DFT results

rhombohedral ordered Ge₀.₅Sn₀.₅C(112̄0) surface (R3m), 6.8-Å-thick slab
functional: PBEsol
work function φ: 4.28 eV